DFT results

* Mg2Ni9Ga8 (I4/m): the RPA on formation and cohesion (on r2SCAN's orbitals) random-phase-approximation (RPA) formation energy -0.36 eV per atom, cohesive energy in the random-phase approximation 3.67 eV per atom